Relaxed structures from a DFT study of these cases:
- W on Ga's site with added H near the interface of amorphous SiO2 on β-Ga2O3(-201)
- W on Ga's site near the interface of amorphous SiO2 on β-Ga2O3(-201)

They can include metastable forms and reference structures, such as a clean host or a free molecule. Learned potentials proposed many of the starting structures, and made any amorphous part.

A periodic cell (Ga59HO156Si33W, charge +4), relaxed in HSE06:
250
Lattice="10.5862 0 0 0.3246 10.5813 0 0 0 27.0751" pbc="T T T"
Ga 8.006 0.583 0.329
Ga 4.109 6.793 0.27
Ga 10.273 2.889 0.6
Ga 1.763 4.753 0.661
O 9.775 1.117 0.839
O 3.507 5.155 0.883
O 5.816 7.152 0.905
O 8.061 9.392 0.886
O 8.996 6.534 1.05
O 2.068 0.334 1.208
O 1.414 3.041 1.152
Ga 6.388 8.82 1.218
O 10.774 8.881 1.255
O 6.973 1.613 1.421
O 3.051 7.972 1.375
O 4.126 2.377 1.482
O 6.306 4.473 1.478
O 5.159 10.088 1.515
O 9.104 3.83 1.609
O 0.861 5.935 1.73
Ga 0.148 0.081 2.238
Ga 4.565 4.081 2.2
Ga 9.042 8.446 2.239
Ga 5.331 1.201 2.288
Ga 7.454 3.22 2.268
Ga 6.586 6.107 2.327
Ga 3.519 9.602 2.347
Ga 2.479 2.086 2.384
Ga 1.484 7.541 2.382
Ga 9.711 5.444 2.507
O 7.196 8 2.956
O 0.79 1.5 3.326
O 1.706 9.298 3.311
O 9.529 10.045 3.257
O 3.48 0.729 3.435
O 2.995 3.654 3.431
O 5.097 5.673 3.416
O 10.043 7.281 3.409
O 5.799 2.869 3.452
O 7.977 5.336 3.453
O 6.337 0.136 3.671
O 8.508 2.301 3.713
O 4.491 8.566 3.694
O 10.689 4.4 3.809
O 2.285 6.557 3.827
Ga 8.031 0.6 4.114
Ga 10.232 2.671 4.157
Ga 1.843 4.816 4.182
Ga 4.026 6.88 4.195
Ga 6.174 9.052 4.167
Ga 3.418 0.924 5.246
Ga 5.626 3.046 5.234
Ga 9.972 7.28 5.241
Ga 1.553 9.393 5.166
Ga 7.823 5.169 5.255
O 5.073 1.406 5.905
O 7.277 3.552 5.947
O 1.026 7.775 5.911
O 3.193 9.852 5.867
O 7.899 0.681 6.049
O 9.464 5.655 5.973
O 8.784 8.469 6.019
O 6.03 9.13 6.037
O 0.416 10.571 6.044
O 2.289 2.099 6.118
O 10.117 2.769 6.08
O 4.489 4.199 6.131
O 1.716 4.891 6.104
O 6.649 6.337 6.087
O 3.875 7.008 6.086
Ga 8.337 2.397 7.042
Ga 5.075 5.758 7.031
Ga 2.118 6.644 7.027
Ga 7.235 7.908 7.002
Ga 4.247 8.79 7.01
Ga 9.429 10.013 6.987
Ga 6.106 0.339 7.055
Ga 0.723 1.515 7.056
Ga 2.927 3.624 7.079
Ga 10.563 4.493 7.053
O 5.469 7.529 8.047
O 7.608 9.635 8.047
O 9.501 1.17 8.109
O 3.313 5.406 8.118
O 2.745 8.161 8.149
O 4.888 10.297 8.142
O 6.784 1.84 8.197
O 1.122 3.286 8.167
O 8.996 3.903 8.177
O 0.596 6.025 8.178
O 10.401 8.944 8.312
O 1.7 0.482 8.375
O 3.918 2.616 8.443
O 8.23 6.861 8.351
O 6.043 4.791 8.464
Ga 7.799 5.129 8.686
Ga 9.971 7.238 8.724
Ga 1.533 9.364 8.811
Ga 3.398 0.92 8.941
Ga 5.619 3.058 8.937
Ga 5.097 7.791 9.763
Ga 7.402 9.877 9.826
Ga 9.319 1.3 9.936
Ga 2.994 5.504 9.89
Ga 0.952 3.359 10.001
O 6.915 8.051 10.42
O 9.09 10.209 10.451
O 0.358 1.762 10.641
O 2.587 3.898 10.655
O 7.83 5.287 10.729
O 4.628 6.143 10.672
O 9.701 7.2 10.696
O 4.134 8.935 10.713
O 1.264 9.398 10.685
O 5.946 0.281 10.808
O 3.128 1.144 10.798
O 5.634 3.284 10.845
O 1.97 6.776 10.766
O 10.365 4.512 11.02
O 8.169 2.315 11.08
H 4.272 6.538 11.532
W 7.923 6.969 11.545
Ga 10.215 9.242 11.627
Ga 0.53 6.119 11.722
Ga 2.606 8.409 11.717
Ga 1.444 0.725 11.919
Ga 6.471 1.747 11.863
Ga 8.857 3.815 11.906
Ga 4.597 10.489 11.936
Ga 3.509 2.778 12.013
Ga 5.726 4.697 12.061
O 8.515 8.592 12.382
O 6.347 6.499 12.51
O 10.353 0.141 12.698
O 4.815 1.602 12.732
O 2.89 9.994 12.693
O 0.59 7.86 12.838
O 4.132 4.409 12.921
O 3.692 7.176 12.876
O 1.927 2.288 12.959
O 1.416 5.139 13.045
O 8.842 6.1 13.033
O 5.639 9.372 13.138
O 7.025 3.816 13.214
O 7.51 0.692 13.329
O 9.697 2.974 13.387
Ga 9.235 1.208 13.621
Ga 7.378 9.537 13.571
Ga 3.043 5.693 13.748
Ga 0.855 3.52 13.782
Ga 5.272 7.723 13.787
Si 0.535 7.922 14.492
O 7.293 7.879 14.513
Si 8.379 6.656 14.567
Si 6.989 3.928 14.904
O 1.62 6.841 15.019
O 0.868 9.417 14.956
O 9.726 7.358 15.107
O 7.793 5.315 15.251
O 4.712 7.266 15.406
O 9.332 0.573 15.509
O 7.649 2.561 15.485
O 5.49 4.047 15.503
O 0.705 4.21 15.457
O 3.106 5.18 15.682
Si 1.458 5.504 16.003
Si 0.559 10.49 16.129
O 1.203 1.181 16.288
Si 8.094 1.32 16.439
O 3.247 2.819 16.395
Si 4.176 4.123 16.452
O 6.92 0.303 16.837
Si 4.804 8.051 16.804
O 3.861 9.384 16.848
O 6.351 8.491 17.077
Si 2.163 2.047 17.326
O 0.879 6.005 17.369
O 0.44 9.623 17.443
O 8.94 1.764 17.696
O 4.472 4.596 17.952
O 4.233 7.142 18.011
Si 6.757 9.765 17.993
O 3.09 1.102 18.203
O 8.099 4.151 18.183
O 1.325 2.997 18.318
Si 3.802 10.14 18.306
O 9.12 6.432 18.738
O 6.462 6.131 18.799
Si 10.734 6.308 18.806
O 5.369 10.115 18.789
Si 8.472 2.753 18.9
Si 4.864 5.923 18.864
Si 0.948 9.265 18.97
O 7.994 9.495 18.985
Si 7.88 5.461 19.13
O 2.535 9.524 19.119
O 0.733 7.71 19.278
O 7.108 2.17 19.533
Si 0.663 3.476 19.749
O 0.575 5.088 19.741
O 10.491 10.143 19.836
O 9.758 2.852 19.85
Si 8.956 9.776 20.287
O 4.29 5.908 20.356
O 7.865 4.937 20.643
Si 6.888 1.552 21.038
O 1.477 3.061 21.041
O 7.992 0.394 21.119
O 5.398 0.962 21.186
O 9.109 8.522 21.286
O 3.278 10.319 21.716
Si 7.269 4.334 22.041
Si 4.375 5.597 21.977
O 7.298 2.718 22.064
Si 4.121 0.82 22.174
O 5.713 4.719 22.172
O 3.52 2.289 22.343
Si 2.328 3.348 22.392
O 3.015 4.807 22.368
O 0.884 8.799 22.516
Si 9.832 8.631 22.75
Si 2.153 9.791 22.823
O 4.517 6.891 22.936
O 8.249 4.903 23.172
O 1.175 0.585 23.331
O 9.342 7.314 23.549
O 9.264 9.971 23.475
O 4.669 0.392 23.626
O 1.382 3.122 23.71
O 3.069 9.197 24.007
Si 8.268 6.218 24.111
O 6.745 6.675 24.229
Si 0.859 1.74 24.383
Si 5.218 7.15 24.407
Si 4.407 9.884 24.645
O 9.866 1.599 24.71
O 5.468 8.71 24.823
Si 8.968 0.223 24.853
O 7.647 0.683 25.632
O 8.71 5.805 25.596
O 4.29 6.544 25.57
O 1.571 1.468 25.838
O 9.922 9.704 25.899
O 4.045 10.573 26.071
O 0.25 7.223 26.312
O 1.806 9.386 26.326
Si 2.225 0.207 26.631
O 10.707 4.63 26.712
Si 9.787 6.042 26.737
Si 0.374 8.782 26.665

A periodic cell (Ga59HO156Si33W, charge +3, net moment 1 μB), relaxed in HSE06:
250
Lattice="10.5862 0 0 0.3246 10.5813 0 0 0 27.0751" pbc="T T T"
Ga 7.996 0.589 0.344
Ga 4.106 6.806 0.287
Ga 10.262 2.897 0.627
Ga 1.756 4.76 0.68
O 9.769 1.121 0.843
O 3.503 5.162 0.877
O 5.814 7.161 0.918
O 8.052 9.397 0.897
O 1.412 3.04 1.147
O 8.985 6.54 1.057
O 2.065 0.335 1.212
Ga 6.381 8.827 1.266
O 10.767 8.889 1.263
O 6.958 1.623 1.422
O 3.043 7.984 1.382
O 4.117 2.381 1.49
O 6.296 4.478 1.488
O 5.147 10.097 1.526
O 9.086 3.846 1.613
O 0.846 5.953 1.726
Ga 4.555 4.087 2.213
Ga 0.141 0.085 2.253
Ga 5.321 1.208 2.309
Ga 7.443 3.226 2.286
Ga 6.577 6.108 2.345
Ga 9.036 8.453 2.255
Ga 2.471 2.092 2.397
Ga 1.486 7.544 2.402
Ga 3.516 9.607 2.374
Ga 9.697 5.456 2.527
O 7.191 8.006 2.971
O 0.78 1.512 3.324
O 1.701 9.303 3.322
O 9.522 10.051 3.264
O 3.47 0.734 3.449
O 2.982 3.666 3.426
O 5.083 5.677 3.42
O 10.033 7.286 3.421
O 5.788 2.869 3.46
O 7.963 5.337 3.47
O 6.339 0.126 3.669
O 8.509 2.296 3.702
O 4.498 8.559 3.696
O 10.692 4.399 3.798
O 2.292 6.553 3.825
Ga 8.025 0.603 4.134
Ga 10.224 2.68 4.178
Ga 1.838 4.819 4.209
Ga 4.027 6.881 4.232
Ga 6.172 9.052 4.205
Ga 5.608 3.053 5.249
Ga 1.547 9.397 5.188
Ga 3.401 0.927 5.269
Ga 7.802 5.179 5.284
Ga 9.956 7.287 5.263
O 5.067 1.403 5.897
O 7.271 3.542 5.933
O 1.022 7.772 5.903
O 3.195 9.846 5.871
O 9.454 5.654 5.966
O 8.758 8.464 6.034
O 0.401 10.579 6.046
O 7.89 0.684 6.052
O 2.264 2.117 6.105
O 10.098 2.785 6.085
O 4.467 4.21 6.125
O 1.701 4.902 6.112
O 6.623 6.351 6.091
O 3.869 7.013 6.108
O 6.022 9.131 6.061
Ga 9.408 10.019 6.999
Ga 6.092 0.334 7.063
Ga 0.702 1.537 7.067
Ga 8.319 2.412 7.066
Ga 2.905 3.637 7.095
Ga 10.536 4.511 7.082
Ga 5.065 5.754 7.068
Ga 2.104 6.647 7.058
Ga 7.219 7.895 7.052
Ga 4.239 8.79 7.057
O 9.496 1.191 8.112
O 3.303 5.41 8.132
O 5.462 7.534 8.087
O 2.715 8.178 8.138
O 7.6 9.638 8.059
O 4.874 10.314 8.14
O 6.771 1.825 8.194
O 1.109 3.305 8.171
O 8.973 3.913 8.194
O 0.571 6.043 8.169
O 10.381 8.944 8.292
O 1.693 0.497 8.356
O 3.9 2.607 8.418
O 6.054 4.744 8.433
O 8.213 6.834 8.403
Ga 7.783 5.107 8.831
Ga 9.955 7.244 8.763
Ga 1.506 9.387 8.777
Ga 5.595 3.031 8.94
Ga 3.384 0.922 8.956
Ga 5.147 7.698 9.849
Ga 7.405 9.926 9.837
Ga 3.108 5.503 9.943
Ga 9.328 1.354 9.951
Ga 0.956 3.408 10.017
O 9.103 10.254 10.431
O 6.936 8.117 10.466
O 0.387 1.789 10.63
O 1.273 9.438 10.645
O 2.606 3.899 10.657
O 4.729 6.07 10.652
O 9.789 7.275 10.701
O 4.173 8.909 10.729
O 3.155 1.133 10.804
O 5.549 3.22 10.832
O 7.674 5.198 10.807
O 2.035 6.782 10.782
O 5.965 0.306 10.85
O 10.359 4.552 11.012
O 8.181 2.348 11.092
W 7.97 7.039 11.547
Ga 2.584 8.453 11.65
Ga 10.233 9.27 11.594
Ga 0.556 6.145 11.716
Ga 5.752 4.814 11.842
Ga 1.489 0.759 11.914
Ga 6.481 1.794 11.916
Ga 8.798 3.905 11.929
Ga 3.589 2.784 11.994
H 4.145 6.732 12.04
Ga 4.643 10.46 11.972
O 8.643 8.649 12.445
O 6.384 6.48 12.591
O 10.403 0.164 12.684
O 2.909 9.984 12.684
O 4.825 1.571 12.778
O 0.704 7.872 12.827
O 4.219 4.408 12.886
O 3.778 7.14 12.88
O 1.975 2.308 12.953
O 1.465 5.152 13.038
O 8.942 6.054 12.982
O 7.025 3.761 13.168
O 5.7 9.341 13.181
O 7.539 0.725 13.349
O 9.718 3.007 13.371
Ga 9.266 1.242 13.566
Ga 7.454 9.55 13.551
Ga 0.873 3.533 13.742
Ga 3.112 5.606 13.748
Ga 5.5 7.649 13.835
Si 8.46 6.609 14.503
Si 0.608 7.91 14.469
O 7.396 7.864 14.534
Si 7.004 3.906 14.837
O 1.71 6.852 15.02
O 0.898 9.408 14.958
O 9.814 7.288 15.069
O 7.831 5.283 15.187
O 0.748 4.217 15.434
O 4.728 7.267 15.39
O 9.36 0.575 15.494
O 7.662 2.557 15.475
O 5.523 4.037 15.496
O 3.149 5.156 15.682
Si 1.498 5.509 15.98
Si 0.575 10.49 16.111
O 1.227 1.177 16.284
Si 8.114 1.315 16.407
O 3.289 2.8 16.413
Si 4.22 4.103 16.448
O 6.944 0.294 16.825
Si 4.813 8.047 16.787
O 3.87 9.38 16.845
O 6.358 8.487 17.073
Si 2.181 2.04 17.321
O 0.915 5.999 17.354
O 0.456 9.636 17.438
O 8.941 1.759 17.682
O 4.51 4.587 17.95
O 4.244 7.135 17.998
Si 6.772 9.765 17.977
O 3.087 1.091 18.22
O 8.091 4.149 18.177
O 1.34 2.992 18.312
Si 3.815 10.132 18.301
O 9.137 6.424 18.713
O 6.479 6.146 18.808
Si 10.752 6.302 18.776
O 5.385 10.119 18.779
Si 8.471 2.747 18.879
Si 4.881 5.922 18.852
Si 0.964 9.261 18.954
O 8.004 9.495 18.983
Si 7.894 5.463 19.119
O 2.553 9.504 19.118
O 0.739 7.706 19.261
O 7.111 2.167 19.528
Si 0.664 3.474 19.731
O 0.583 5.086 19.722
O 9.758 2.853 19.83
O 10.509 10.132 19.834
O 4.301 5.909 20.346
Si 8.972 9.776 20.277
O 7.887 4.948 20.639
Si 6.906 1.55 21.033
O 1.459 3.067 21.04
O 8.022 0.403 21.11
O 5.426 0.94 21.205
O 9.112 8.528 21.288
O 3.293 10.306 21.715
Si 7.285 4.339 22.03
Si 4.385 5.594 21.964
O 7.311 2.722 22.055
Si 4.128 0.817 22.169
O 5.726 4.72 22.157
O 3.527 2.291 22.287
Si 2.333 3.345 22.374
O 3.025 4.803 22.354
O 0.886 8.798 22.52
Si 9.831 8.637 22.753
Si 2.159 9.788 22.819
O 4.52 6.882 22.932
O 8.257 4.906 23.17
O 1.185 0.589 23.313
O 9.267 9.977 23.481
O 4.64 0.426 23.644
O 9.336 7.32 23.55
O 1.408 3.114 23.707
O 3.068 9.196 24.009
Si 8.271 6.218 24.117
O 6.743 6.661 24.234
Si 0.88 1.733 24.382
Si 5.221 7.156 24.402
Si 4.406 9.885 24.645
O 9.887 1.595 24.711
O 5.488 8.724 24.769
Si 8.977 0.228 24.863
O 7.659 0.698 25.638
O 8.713 5.807 25.6
O 4.291 6.582 25.578
O 1.603 1.453 25.825
O 9.921 9.703 25.904
O 4.053 10.54 26.087
O 0.242 7.226 26.318
O 1.801 9.383 26.328
Si 2.233 0.195 26.642
O 10.7 4.633 26.722
Si 0.37 8.784 26.678
Si 9.783 6.044 26.753

A periodic cell (Ga59HO156Si33W, charge +2, net moment 2 μB), relaxed in HSE06:
250
Lattice="10.5862 0 0 0.3246 10.5813 0 0 0 27.0751" pbc="T T T"
Ga 4.105 6.832 0.299
Ga 7.995 0.605 0.355
Ga 10.261 2.91 0.645
Ga 1.755 4.776 0.689
O 9.772 1.132 0.843
O 3.504 5.178 0.865
O 5.816 7.182 0.921
O 8.049 9.413 0.902
O 1.418 3.048 1.137
O 8.976 6.55 1.056
O 2.066 0.342 1.214
Ga 6.379 8.847 1.297
O 10.764 8.901 1.267
O 6.95 1.644 1.417
O 3.04 8.005 1.386
O 4.116 2.396 1.493
O 6.294 4.491 1.485
O 5.142 10.118 1.531
O 9.078 3.867 1.606
O 0.837 5.98 1.713
Ga 4.554 4.103 2.219
Ga 0.143 0.098 2.266
Ga 5.32 1.225 2.322
Ga 7.44 3.242 2.295
Ga 6.577 6.12 2.346
Ga 9.033 8.475 2.269
Ga 2.471 2.109 2.405
Ga 1.483 7.56 2.413
Ga 3.518 9.624 2.394
Ga 9.692 5.475 2.535
O 7.193 8.022 2.978
O 0.779 1.534 3.319
O 1.7 9.322 3.327
O 9.523 10.069 3.267
O 2.977 3.689 3.417
O 5.077 5.693 3.409
O 10.03 7.301 3.423
O 3.47 0.753 3.456
O 5.786 2.882 3.463
O 7.958 5.348 3.469
O 6.35 0.131 3.66
O 8.516 2.303 3.688
O 4.512 8.567 3.691
O 10.7 4.407 3.775
O 2.299 6.561 3.812
Ga 8.028 0.619 4.155
Ga 10.223 2.697 4.191
Ga 1.837 4.835 4.223
Ga 4.029 6.894 4.243
Ga 6.178 9.066 4.231
Ga 1.54 9.419 5.204
Ga 3.402 0.941 5.285
Ga 5.605 3.067 5.259
Ga 7.793 5.205 5.293
Ga 9.945 7.313 5.274
O 5.075 1.41 5.891
O 7.274 3.556 5.913
O 9.459 5.665 5.941
O 1.022 7.783 5.884
O 3.2 9.854 5.862
O 0.065 0.02 6.044
O 8.744 8.489 6.03
O 7.891 0.708 6.055
O 2.256 2.137 6.094
O 10.095 2.809 6.083
O 4.458 4.232 6.112
O 1.694 4.921 6.11
O 6.611 6.381 6.074
O 3.861 7.027 6.105
O 6.021 9.15 6.073
Ga 9.393 10.04 7.022
Ga 6.092 0.352 7.09
Ga 0.693 1.561 7.074
Ga 8.311 2.442 7.079
Ga 2.898 3.658 7.097
Ga 10.52 4.538 7.098
Ga 5.062 5.774 7.075
Ga 2.095 6.667 7.066
Ga 7.214 7.911 7.079
Ga 4.236 8.802 7.076
O 9.498 1.222 8.113
O 3.299 5.426 8.126
O 5.452 7.544 8.081
O 2.698 8.2 8.12
O 7.606 9.67 8.07
O 4.864 10.335 8.132
O 6.764 1.86 8.179
O 1.108 3.325 8.164
O 8.959 3.944 8.186
O 0.559 6.07 8.157
O 1.695 0.511 8.341
O 10.384 8.952 8.277
O 3.897 2.616 8.399
O 6.049 4.75 8.416
O 8.222 6.826 8.383
Ga 9.946 7.263 8.794
Ga 1.5 9.406 8.784
Ga 5.585 3.046 8.947
Ga 7.767 5.118 8.89
Ga 3.381 0.937 8.958
Ga 3.139 5.526 9.945
Ga 5.24 7.718 9.878
Ga 7.43 9.896 9.889
Ga 9.339 1.381 9.964
Ga 0.978 3.427 10.019
O 6.956 8.165 10.435
O 9.144 10.273 10.408
O 0.414 1.803 10.616
O 2.634 3.914 10.641
O 4.761 6.082 10.644
O 1.3 9.46 10.645
O 9.837 7.32 10.709
O 4.196 8.919 10.717
O 3.169 1.146 10.797
O 5.523 3.207 10.831
O 7.627 5.112 10.816
O 2.062 6.796 10.775
O 5.989 0.344 10.856
O 10.384 4.574 10.981
O 8.216 2.351 11.136
W 8.013 7.017 11.604
Ga 2.615 8.465 11.643
Ga 10.248 9.28 11.586
Ga 0.572 6.163 11.701
Ga 5.789 4.822 11.81
Ga 1.516 0.769 11.909
Ga 8.812 3.96 11.94
Ga 6.496 1.816 11.95
Ga 3.621 2.792 11.98
H 4.178 6.746 12.038
Ga 4.679 10.46 11.967
O 8.704 8.714 12.475
O 6.406 6.451 12.623
O 10.435 0.182 12.682
O 2.937 9.995 12.68
O 4.827 1.57 12.79
O 0.748 7.87 12.823
O 1.998 2.325 12.942
O 4.245 4.414 12.873
O 3.804 7.15 12.876
O 1.482 5.164 13.032
O 8.998 5.912 12.99
O 6.998 3.708 13.185
O 5.721 9.342 13.201
O 7.536 0.748 13.381
O 9.733 3.021 13.372
Ga 9.267 1.26 13.507
Ga 7.484 9.55 13.525
Ga 0.886 3.543 13.724
Ga 3.137 5.607 13.721
Ga 5.547 7.635 13.835
Si 8.482 6.558 14.47
O 7.433 7.831 14.525
Si 0.618 7.896 14.454
Si 6.995 3.884 14.836
O 1.734 6.862 15.028
O 9.838 7.239 15.046
O 0.892 9.394 14.959
O 7.823 5.259 15.188
O 0.763 4.216 15.427
O 4.747 7.266 15.388
O 9.36 0.564 15.497
O 7.66 2.554 15.505
O 5.521 4.015 15.516
O 3.161 5.152 15.675
Si 1.511 5.511 15.963
Si 0.564 10.481 16.099
O 1.224 1.162 16.289
Si 8.121 1.299 16.4
O 3.278 2.797 16.427
Si 4.214 4.097 16.448
O 6.946 0.287 16.836
Si 4.822 8.043 16.778
O 3.881 9.38 16.842
O 6.365 8.48 17.087
Si 2.171 2.028 17.322
O 0.931 5.987 17.349
O 0.453 9.63 17.436
O 8.936 1.736 17.693
O 4.497 4.583 17.956
O 4.246 7.137 17.995
Si 6.773 9.763 17.98
O 3.078 1.083 18.229
O 8.087 4.138 18.177
O 1.326 2.973 18.321
Si 3.817 10.126 18.297
O 9.136 6.417 18.695
Si 4.877 5.92 18.843
O 6.476 6.136 18.807
Si 10.752 6.294 18.755
O 5.385 10.12 18.785
Si 8.462 2.733 18.873
Si 0.967 9.25 18.942
O 8 9.495 18.997
Si 7.895 5.457 19.108
O 2.557 9.487 19.113
O 0.733 7.696 19.255
O 7.099 2.167 19.534
Si 0.646 3.469 19.729
O 0.568 5.081 19.714
O 9.742 2.847 19.836
O 10.521 10.121 19.836
O 4.302 5.915 20.342
Si 8.982 9.779 20.277
O 7.893 4.956 20.636
Si 6.918 1.549 21.039
O 1.431 3.078 21.049
O 8.05 0.418 21.11
O 5.45 0.914 21.232
O 9.11 8.536 21.298
O 3.303 10.295 21.715
Si 7.291 4.346 22.024
Si 4.39 5.598 21.956
O 7.315 2.729 22.057
Si 4.128 0.82 22.164
O 3.531 2.298 22.223
O 5.731 4.724 22.153
O 3.03 4.804 22.349
Si 2.336 3.348 22.361
O 0.886 8.8 22.526
Si 9.83 8.646 22.76
Si 2.162 9.788 22.818
O 4.521 6.882 22.929
O 8.259 4.915 23.168
O 1.192 0.595 23.297
O 9.272 9.988 23.489
O 9.332 7.33 23.557
O 4.595 0.474 23.666
O 1.438 3.11 23.71
O 3.066 9.198 24.012
Si 8.271 6.221 24.123
O 6.741 6.658 24.239
Si 0.901 1.73 24.382
Si 5.225 7.174 24.395
Si 4.403 9.894 24.644
O 9.908 1.599 24.714
O 5.508 8.749 24.709
Si 8.987 0.24 24.872
O 7.671 0.721 25.643
O 8.716 5.807 25.602
O 4.293 6.635 25.583
O 1.635 1.442 25.814
O 9.921 9.71 25.908
O 4.063 10.509 26.104
O 0.232 7.237 26.315
O 1.798 9.384 26.329
Si 2.242 0.186 26.653
O 10.702 4.643 26.723
Si 0.366 8.79 26.688
Si 9.782 6.051 26.762
